Simulation summary

ZrGeSi4N8 [C2/m, no. 12]; GFN1-xTB (tight binding) (remark: doubtful: the cell and its end members may not have kept one structure); mixing energy relative to GeSi2N4 and ZrSi2N4 in the Imma structure: -309.8 meV/atom